Computed values

Crystal & Symmetry & Case & Method & Remark & Result \\
\hline
clean tantalum (110) surface & - & ordered monolayer of the thiol C7H8S (R-SH → RS* + ½ H2, R = benzyl), 4.35 molecules per square nanometre, with 2 in the computational cell & optB88-vdW on rev-vdW-DF2 geometries & not checked against measurements; noisy by about 0.05 eV & work function of the bare surface 5.00 eV \\
interstitial Na in amorphous MoN & - & largest interstitial voids as initial sites, relaxed, arithmetic mean over sites & r²SCAN & a learned potential made the glass & Na Bader charge in the transition state for the lowest-barrier migration hop 0.82 e; Bader volume of Na at the transition state of the easiest hop 6.9 Å3; atomic magnetic moment of Na at the saddle of the minimum-barrier hop 0 μB; nearest-neighbor distance of Na at the saddle point of the lowest-barrier hop 2.15 Å \\
interstitial hydrogen in amorphous indium aluminum oxide (In:Al = 2:1) & - & q = -1, d(H–In) = 1.85, 2.20, 2.36 Å, shortest d(H–O) = 2.43 Å & r²SCAN & a learned potential made the glass; this method's wavenumbers just missed their lab check & highest H vibrational frequency in the harmonic approximation 1404 cm-1; Bader charge of H -0.47 e \\
4H-SiC & P6$_{3}$mc, No. 186 & point defect $\mathrm{La_{Si}}$, 4H structure, k site of the Si sublattice, charge-neutral, 1 unpaired spin, 1E20 defects/cm3, mean over crystal directions & PBEsol (partly with r2SCAN force constants) + T-matrix and Boltzmann transport & the same calculation in r2SCAN missed its lab check; leaves out scattering by the defect's spin or reorientation; from a small supercell, whose images affect the defect strongly; the force constants are rough; sensitive to a small gap between the defect's levels & lattice thermal conductivity at 300 K with a boundary scattering length of 20 nm 24.2 W/(m K); lattice thermal conductivity at 300 K with a boundary scattering length of 100 nm 50.3 W/(m K); lattice thermal conductivity at 300 K with a boundary scattering length of 1000 nm 75.9 W/(m K) \\
the reaction Ti(N(CH3)2)2(HCl)N* → Ti(N(CH3)2)2N* + HCl* on N/Ti-terminated TiN(100) & - & - & harmonic transition-state theory on optB88-vdW//rev-vdW-DF2 & the same calculation in rev-vdW-DF2 missed its lab check on barriers; only an estimate, as no saddle converged; a reactant or product has no intact minimum & lg(k$_{fwd}$/s⁻¹) at 200 °C 5.8; lg(k$_{fwd}$/s⁻¹) at 300 °C 6.8; lg(k$_{fwd}$/s⁻¹) at 400 °C 7.5 \\
bare (110) face of GaAs & - & N atom (in H3N2; bonded to H and N, and to Ga of the surface) of the adsorbed product of the step N2H4 → NHNH2* + H* (N2H4 dissociates at a bond to H), coverage 0.74 × 10¹⁴ cm⁻² & PBEsol ΔSCF on r2SCAN+rVV10 geometries & its lab check passed, but had no case like this; the product may have lower forms & N 1s BE (vs. E$_{vac}$ of the adsorbate-free surface, one-point calibration to experiment) 403.36 eV \\
clean iridium (111) surface & - & ordered monolayer of the phosphonic acid C11H26NO3P (R-PO(OH)2 → RPO3H* + ½ H2, R = 11-aminoundecyl) & r2SCAN+rVV10 on rev-vdW-DF2 geometries & not checked against measurements; a thicker slab probably binds a little more strongly; a small difference, which magnifies errors & grafting energy per additional molecule between grafting densities of 3.93 and 4.49 nm⁻² (negative = favourable) -2.3 eV; grafting energy per additional molecule between grafting densities of 4.49 and 5.24 nm⁻² (negative = favourable) -2.2 eV \\
reaction Rh(CH2CHCHCH2)(Cp)* → Rh(CH2CHCHCH2)* + (Cp)* on Rh(211) precovered with 7.9 O per nm² & - & slab area 1.78 × 10⁻¹⁴ cm² per cell & harmonic transition-state theory on RPBE//rev-vdW-DF2 & the layer rearranges into a higher form than its reference, and a lower one may exist; the saddle is mainly another motion than the bond's breaking; may be too fast, as any rise to the separated fragments isn't counted & log10 of the reactive sticking coefficient at 300 °C, neglecting site blocking by the layer -15.9 \\
ordered Ga$_{0.75}$Al$_{0.25}$P & P$\bar{4}$3m, No. 215 & point defect $\mathrm{Au_{Ga}}$, ordered alloy & DD-RSH-CAM & - & highest stable charge state 1 e; lowest stable charge state -2 e \\
SnF$_{4}$ in its bulk form & I4/mmm & etch reaction SnF4(s) + 3 H2O(g) → SnF(OH)3(g) + 3 HF(g) & r2SCAN+rVV10 & - & overall energy of reaction per atom etched 2.93 eV \\
amorphous gallium zinc oxide with an atomic Ga:Zn ratio of 1:2 & - & Zn atom (bonded to 5 O; 3.85 Å from the defect) at an O vacancy holding one H (charge +1; as H on metal; the missing O was bonded to 1 Ga and 3 Zn; nearest metals Zn at 1.7 Å, Zn at 2.3 Å, Zn at 2.5 Å, Zn at 2.6 Å and Ga at 3.3 Å) & r²SCAN & not checked against measurements; a learned potential made the glass; includes a lasting rearrangement of the glass; without the cell's charged background, about 0.2 eV higher per unit of positive charge; with the core hole its sign may differ & initial-state Zn 1s core-level binding energy shift relative to the Zn average in the defect-free film -0.24 eV; initial-state Zn 1s core-level binding energy shift relative to the same atom in the defect-free structure -0.33 eV \\
Ge-substituted wurtzite Zn$_{0.67}$Mg$_{0.33}$O (cation-site fraction 4.17%) with compensating cation vacancies (cation-site fraction 4.17%) & - & σ = 0, single SQS configuration, Zn$_{28}$Mg$_{16}$Ge$_{2}$O$_{48}$ & PBEsol & the same calculation in HSE06 missed its lab check & calculated VBM–CBM gap (counting any defect levels) 1.07 eV \\
pre-reactive complex for the silylation reaction RuF5 + SiH2Cl2 → Ru(SiHCl2)F4 + HF in the gas phase & - & quartet PES & PW6B95-D3(BJ)//ωB97X-D3(BJ) & not checked against measurements & relative enthalpy ΔH at 298 K (isolated reactants taken as zero) -83.8 kJ/mol \\
S_O near the a-HfO$_{2}$/monolayer WS$_{2}$ interface & - & layer: amorphous HfO$_{2}$, distance from interface 1: 1.3 Å, bonded atoms: 3 Hf & HSE06+D3(BJ) & one site in one model; a metastable level; this method missed its lab check & +1/0 transition energy above the valence-band top of single-layer WS$_{2}$ 0.23 eV; (+1/0) defect level below E$_{C}$ of 1L WS$_{2}$ 1.84 eV; ε(+1/0) − E$_{VBM}$, a-HfO$_{2}$ 1.49 eV; trap depth below the conduction band of amorphous HfO$_{2}$, +1/0 transition 4.06 eV \\
Ru(dmbd)(CO)$_{3}$/purge/O$_{3}$/purge/H$_{2}$/purge sequence for thermal ALD of Ru on Ru(10$\bar{1}$5) & - & doses: 10 Pa for 2 s then 100 Pa for 10 s then 100 Pa for 10 s, with 5 s purges, dmbd: 2,3-dimethylbutadiene & a mean-field microkinetic model on rev-vdW-DF2 (worse than guessing on published processes) & this model missed its lab check; every site acts as a step edge in the model; the precursor already loosens a ligand as it lands; the model has no sink for the precursor's carbon, so any that stays limits growth; the precursor may go on decomposing, so the real window may end far lower; the film may be impure; the window has gaps & lower limit of the ALD temperature window (scanned from 50 to 400 °C) 100 °C \\
amorphous gallium zinc oxide with an atomic Ga:Zn ratio of 1:5 & - & Zn atom (with a share of the trapped electrons; neighbours O at 1.92, 1.94 and 2.01 Å; nearest metal Zn at 2.47 Å; 4.43 Å from the defect) at interstitial H (charge -1; as a hydroxyl; nearest metals Ga at 2.2 Å, Ga at 2.5 Å, Zn at 2.6 Å, Zn at 2.6 Å and Zn at 2.9 Å) & r2SCAN ΔSCF & not checked against measurements; a learned potential made the glass; it may ionize in a larger cell; metals trap two of the electrons, and in HSE06 such forms are almost never as stable as charge +1; without the cell's charged background, about 0.2 eV higher per unit of positive charge & ΔE$_{B}$(Zn 2p) with respect to the pristine-film Zn average -0.20 eV \\